{"formula": "Cl5FKPdRb2", "sg": "Cm", "xc": "hybrid DFT (HSE06)", "remark": "doubtful: the average over energy may be far from the value at the Fermi level itself, and can even change the other way", "N(E) within ~0.2 eV of E_F [states/eV per atom]": 0.511}